formula & symmetry & case & theory & remark & result \\
\hline
amorphous InZnO_x (In/Zn = 1/3) & - & O atom (bonded to 2 In and 2 Zn; 2.75 Å from the defect) at an O vacancy holding one H (charge -1; as H on metal; the missing O was bonded to 3 In and 1 Zn; nearest metals In at 1.7 Å, Zn at 2.0 Å, Zn at 2.2 Å, Zn at 2.7 Å and Zn at 3.0 Å) & r²SCAN & such values missed their lab check; a learned potential made the glass; it may ionize in a larger cell; metals trap two of the electrons, and in HSE06 such forms are almost never as stable as charge +1; the sign means little, as η is near 1 & C_Q (e²qQ/h) of ¹⁷O -1.80 MHz; EFG asymmetry parameter η 0.98 \\
gas-phase dissociation 2-C4F8 → CF3CFCF + CF3 & - & parent molecule: (E)-octafluoro-2-butene & PBE0-D3(BJ)//ωB97X-D3(BJ) & not checked against measurements & bond dissociation energy at 0 K 4.22 eV \\
Si DB backed by three C atoms near the interface of SiO$_{2}$ with the polar faces of 4H-SiC, interface model 2 & - & depth 0.8 Å in the 4H-SiC, SiO$_{2}$ on Si-face (0001), interface 1 & HSE & one site in one model; this method failed its lab check & position of the +1/0 charge transition level relative to the valence-band maximum of 4H-SiC 1.77 eV; E$_{C}$ − E(+1/0) for 4H-SiC 1.36 eV; (+1/0) charge transition level above the a-SiO$_{2}$ VBM 4.00 eV; trap depth below the conduction band of amorphous SiO$_{2}$, +1/0 transition 3.47 eV; position of the 0/-1 charge transition level relative to the valence-band maximum of 4H-SiC 2.93 eV; E$_{C}$ − E(0/-1) for 4H-SiC 0.21 eV \\
gas-phase ion-pair dissociation e⁻ + MoCl$_{4}$(NH$_{2}$) → MoCl$_{3}$(NH$_{2}$)⁺ + Cl⁻ + e⁻ & - & - & r2SCAN-D4//ωB97X-D3(BJ) & not checked against measurements & 0 K thermochemical limit for the reaction 6.96 eV \\
SiH3(NMe2) adsorbed on bare AlN(10-10) & - & molecular adsorbate, areal density 1.08 nm⁻² & r2SCAN+rVV10 & not checked against measurements; at best metastable, as a reacted form is lower in r2SCAN+rVV10 & binding energy to the surface (negative if bound) -2.15 eV \\
a-HfO$_{2}$ (6.7 OH/nm²) & - & bis(cyclopentadienyl)dimethylhafnium adsorbed on a full inhibitor layer of (dimethylamino)trimethylsilane (bound by SiMe3(NMe2) + H* → SiC3H9* + C2H7N; 2.5 per nm²), surface cell area 1.19 nm² & transition-state theory on rev-vdW-DF2//r2SCAN+rVV10 & not checked against measurements; one patch of a glass that a learned potential made; with estimated vibrations & activation energy for molecular desorption from the Arrhenius equation at 250 °C 0.54 eV; log10(k$_{des}$/s⁻¹) for molecular desorption at 150 °C 11.3; log10(k$_{des}$/s⁻¹) for molecular desorption at 250 °C 12.6 \\
alpha-Al$_{2}$O$_{3}$ & No. 167 & (O$_\text{i}$–C$_\text{Al}$) defect complex, charge -1, C1 symmetry, atom: the defect's O, with 1 C as neighbours & r²SCAN & - & on-site IFC along the stiffest principal axis (rest of the lattice fixed) 108.1 eV/Å²; intermediate principal value of the onsite force-constant tensor Φ$_{ii}$ (all other atoms clamped) 17.5 eV/Å²; self-force constant along the softest principal axis with the rest of the lattice frozen 10.6 eV/Å² \\
α-cristobalite SiO$_{2}$(101) with a single-silanol density of 4.9 nm⁻² & - & reaction O-SiH(NMe2)2* + NH2 → O-Si(NMe2)2* + NH3 (hydrogen abstraction by a radical; following O-H* + SiH(NMe2)3 → O-SiH(NMe2)2* + HNMe2; the grafted Si is bonded to one O of the surface), cell area 1.63 nm² & transition-state theory on HSE06-D3(BJ)//r2SCAN+rVV10 with a CCSD(T) cluster correction & not checked against measurements; depends by tenths of an eV on whether the radical is hydrogen-bonded; depends on whether the radical takes a hydrogen bond & log_10 k(300 °C) for barrier crossing by the adsorbed reactant (k in s⁻¹) 10.6; log_10 k(400 °C) for barrier crossing by the adsorbed reactant (k in s⁻¹) 10.8 \\
interstitial Al in amorphous CaMgSi$_{2}$O$_{6}$ & - & in charge state +3, mean value across supercells & r²SCAN & not checked against measurements; a learned potential made the glass; a lower path may be missing & energy barrier to migrate 10 Å from the most stable site 4.00 eV \\
amorphous InGaO_x (In/Ga = 2/1) & - & O atom (bonded to 2 In and 1 Ga at 1.86 to 2.12 Å) (the lower in coupling of 2 such), no defects, quench #2 & HSE06 on r2SCAN geometries & such values missed their lab check; a learned potential made the glass & C_Q (e²qQ/h) of ¹⁷O 3.32 MHz \\
amorphous Si$_{3}$N$_{4}$ with 4.3×10¹⁴ cm⁻² NH$_{2}$ and 4.3×10¹⁴ cm⁻² NH & - & reaction [C2H3O2]* + MoO2(acac)2 → acac* + [C2H3O2]MoO2(acac) (MoO2(acac)2 = bis(acetylacetonato)dioxomolybdenum) at a full inhibitor layer of acetic acid (bound by AcOH + NH2* → C2H3O2* + NH3; 4.3 per nm²), less one molecule per cell,, 1.16 nm² surface unit cell, gas-phase pressure of 10 Pa & transition-state theory on HSE06-D3(BJ)//r2SCAN+rVV10 & not checked against measurements; a higher saddle may lie on the way; a structure isn't fully relaxed; crowded by its periodic images; from a constrained structure, not a true saddle; its edge-sharing tetrahedra may be unusually reactive; one patch of a glass that a learned potential made; the slab has a lower form; with estimated vibrations & log10 of net reaction events per site per second at 150 °C, disregarding competing reactions -34.5; log10 of net reaction events per site per second at 250 °C, disregarding competing reactions -28.7; log10 of net reaction events per site per second at 350 °C, disregarding competing reactions -24.7 \\
ferroelectric orthorhombic (Pca2_1) Hf$_{0.5}$Zr$_{0.5}$O$_{2}$ with 1.56% uncompensated oxygen vacancies (per O site) & - & Hf$_{16}$Zr$_{16}$O$_{63}$ SQS (one configuration), (111) film, in-plane strain -2% biaxial, single domain, long axis labelled 1, polarization axis labelled 3 with its sense taken from the fluorite parent & LDA & not checked against measurements & elastic constant C$_{11}$ 448 GPa; elastic constant C$_{22}$ 410 GPa; elastic constant C$_{33}$ 357 GPa; elastic constant C$_{23}$ 139 GPa; elastic constant C$_{13}$ 148 GPa; elastic constant C$_{12}$ 198 GPa \\
the gas-phase reaction BBr3 → BBr2 + Br & - & - & ωB97M-V//PBE0-D3(BJ) & not checked against measurements & reaction enthalpy at 298 K 410.6 kJ/mol \\
gaseous TaEtCl3 & - & name: trichloro(ethyl)tantalum & B2GP-PLYP-D3(BJ)//ωB97X-D3(BJ) & not checked against measurements & vertical IE 7.00 eV; AIE (cation rearranges) 6.57 eV; VEA 1.00 eV \\
bare Ru(0001) & - & N atom (bonded to 2 C and Zr, and to Ru of the surface; one of 3 alike) of intact adsorbed ZrCp(NMe2)3, coverage 0.99 per nm² & r2SCAN on r2SCAN+rVV10 geometries & - & Bader atomic charge q(N) in the electronic ground state -1.21 e; q$_{Bader}$(N) with the core hole (hole charge included) -1.19 e; core-hole-induced increase in the adsorbate's Bader electron count (overestimates CT) 0.68 \\
loss of CO from Mo(C$_{6}$H$_{6}$)(CO) to give Mo(C$_{6}$H$_{6}$) in the gas phase & - & - & r2SCAN-D4//ωB97X-D3(BJ) & not checked against measurements & bond dissociation energy at 0 K 2.42 eV \\
gaseous Mo(CO)3(CNMe) & - & name: tricarbonyl(methyl isocyanide)molybdenum & ωB97X-D3(BJ) & - & Hirshfeld atomic charge of Mo 0.35 e; Hirshfeld q$_{min}$(CO ligand) -0.18 e; maximum Hirshfeld partial charge among the CO ligands -0.13 e; Hirshfeld charge on the methyl isocyanide ligand 0.14 e \\
Ta(NH$_{3}$)F$_{4}$ adsorbate on an ε-TaN(10$\bar{1}$1) slab with N termination & - & - & optB88-vdW//rev-vdW-DF2 & the same calculation in rev-vdW-DF2 missed its lab check & ΔE$_{form}$ (ref. Ta(s), HF(g), NH$_{3}$(g), H$_{2}$(g)) -8.94 eV \\
polar orthorhombic (Pca21) HfO$_{2}$ with Ca on 3.12% of the cation sites and compensating vacancies on 1.56% of the O sites & - & film constrained in plane to the (001) net of the polar phase, biaxially strained by +1%, own lowest-energy orientation, alloy modeled by one Hf$_{31}$CaO$_{63}$ SQS & HSE06 on r2SCAN+rVV10 geometries & not checked against measurements & theoretical band gap (counting any defect levels) 5.2 eV \\
an isolated pair of neutral F and Mg atoms & - & lowest electronic state found, relative to the separate atoms & scalar-relativistic LDA & not checked against measurements & two-body interaction energy at 0.4 Å separation 536.1 eV; two-body interaction energy at 0.45 Å separation 384.3 eV; two-body interaction energy at 0.5 Å separation 282.0 eV; two-body interaction energy at 0.6 Å separation 163.2 eV; two-body interaction energy at 0.7 Å separation 104.0 eV; two-body interaction energy at 0.8 Å separation 70.52 eV \\
reaction of [Mn(H$_{2}$O)$_{6}$]²⁺ with C$_{2}$H$_{4}$NO$_{2}$⁻ in water to give [Mn(C$_{2}$H$_{4}$NO$_{2}$)(H$_{2}$O)$_{4}$]⁺ and 2 H$_{2}$O & - & ligand, in any protonation state: glycinate & LC-ωPBE-D3(BJ)/SMD//B3LYP-D4 with no outer waters & the same calculation in ωB97M-V/SMD missed its lab check; the method's mean absolute error on like measurements is 8.8 log units & log10 of the complex formation constant at 25 °C 11.9 \\
zinc-blende phase of AlN in which beryllium substitutes for 2.08% of the cations and oxygen for 2.08% of the anions & - & zero pressure, one Al$_{47}$BeN$_{47}$O SQS & LDA & not checked against measurements & E − E$_{wz}$ 44.8 meV per formula unit \\
amorphous In-Ga-Zn oxide (In:Ga:Zn = 2:1:1) & - & In atom (bonded to 5 O; 2.56 Å from the defect) at interstitial H (charge -1; as a hydroxyl; nearest metals In at 2.5 Å, Zn at 2.5 Å, In at 2.6 Å, In at 2.6 Å and Zn at 2.7 Å) & HSE06 on r2SCAN geometries & such values missed their lab check, which had only other elements; a learned potential made the glass; metals trap two of the electrons, and in HSE06 such forms are almost never as stable as charge +1 & QCC C_Q for In-115 -120 MHz \\
acetylacetone (enol) adsorbed on Ge(100)-(2×1), with one Cl on each dimer atom & - & coverage 0.78 per nm², intact & r2SCAN+rVV10 & - & sum of the net atomic Bader charges over the adsorbate 0.03 e; ΔE$_{vac}$ on adsorption -0.21 eV \\
Σ13 [$\bar{1}$11] STGB on the (431) plane in BCC Mo & - & - & RPBE & the same calculation in r2SCAN missed its lab check & interfacial energy of the grain boundary 1.730 J/m2 \\
amorphous phase of InGaZnO$_{4}$ (3 K/ps quench) & - & random O atom, pristine & LAK with a full core hole on r2SCAN geometries & such values missed their lab check; a learned potential made the glass & 1-standard-deviation spread in the center of gravity of the O K-edge absorption spectrum over 32 sites 0.29 eV; centroid of the O K-edge X-ray absorption spectrum from 528 to 548 eV, broadened by 1 eV, aligned to the experimental peak of ZnO and averaged over the 6 O sites coordinated by 2 Ga and 1 Zn 538.70 eV; centroid of the O K-edge X-ray absorption spectrum from 528 to 548 eV, broadened by 1 eV, aligned to the experimental peak of ZnO and averaged over the 3 O sites coordinated by 1 Ga and 2 Zn 538.74 eV; normalized first moment of the O K-edge absorption spectrum over 528–548 eV (1 eV broadening, calibrated to the measured ZnO peak, 3-site average for O bound to 2 In, 1 Ga and 1 Zn) 538.36 eV; centroid of the O K-edge X-ray absorption spectrum from 528 to 548 eV, broadened by 1 eV, aligned to the experimental peak of ZnO and averaged over the 3 O sites coordinated by 3 In and 1 Ga 538.39 eV; normalized first moment of the O K-edge absorption spectrum over 528–548 eV (1 eV broadening, calibrated to the measured ZnO peak, 3-site average for O bound to 1 In, 1 Ga and 1 Zn) 538.55 eV \\
benzene adsorbed on TiN(111), with a full layer of O in the places of the next N & - & coverage 1.08 per nm², intact & r2SCAN+rVV10 & an idealized termination & sum of the net atomic Bader charges over the adsorbate 0.05 e; ΔΦ -0.13 eV \\
Ga on the Zn site at the 180° domain boundary on the (21$\bar{3}$0) plane in wurtzite ZnO & - & IDB* inversion domain boundary, kinks every 2½ unit cells, wall step by motion of these kinks, defect charge +1, 1 defect per 89 Å² of wall & r2SCAN on r2SCAN+rVV10 geometries & not checked against measurements; uncorrected for its images' field, which can attract the wall & binding energy of the defect to the domain wall, positive for attraction 0.083 eV; absolute domain-to-domain energy difference of the defect 0.001 eV \\
Cu_4 cluster on the clean TaC(100) surface & - & energetically preferred flat adsorption geometry & r2SCAN+rVV10 & - & d$_{min}$(Cu-Cu) in the cluster 2.36 Å; d$_{min}$(C_surf) 1.93 Å; net Bader charge of the cluster -0.14 e; net spin magnetisation of the cluster by Hirshfeld partitioning 0.0 Bohr magnetons; E$_{adh}$, frozen free-cluster reference (positive = bound) 7.76 eV \\
CuAl & No. 12 & point defect v$_\text{Cu}$, multiplicity 2, point group 2/m at the site, lattice parameter β of 125 degrees & r2SCAN + dilute-defect thermodynamics & this method missed its lab check on diffusion in compounds & apparent activation energy of defect formation at 300 °C in the perfectly stoichiometric compound 0.75 eV; Arrhenius formation energy at 300 °C in Al-rich material (0.2 at.% excess Al) 0.48 eV; Arrhenius formation energy at 300 °C in Cu-rich material (0.2 at.% excess Cu) 0.96 eV \\
HfSiO$_{4}$ & No. 141 & point defect Al$_\text{Si}$, D$_{2d}$ configuration, defect charge -1 & r²SCAN & - & interatomic distance d_Al–O from the defect Al, averaged over 4 adjacent O atoms 1.725 Å; net integrated spin magnetization 0 Bohr magnetons \\
clean (100)-oriented tungsten surface & - & one impact of a neutral 15 eV He atom, incidence along the surface normal, impact parameters of 1.45 Å and 1.70 Å with respect to two first-layer W atoms, surface temperature 0 K, depth counted downward from the top host atom & r2SCAN molecular dynamics & one trajectory, not a mean & E$_{k}$(projectile) at t = 17 fs 1.25 eV; E$_{k}$(projectile) at t = 18.9 fs 3.94 eV; E$_{k}$(projectile) at t = 27.5 fs 8.78 eV; E$_{k}$(projectile) at t = 33.5 fs 10.96 eV; E$_{k}$(projectile) at t = 41.7 fs 12.20 eV; E$_{k}$(projectile) at t = 47 fs 12.26 eV \\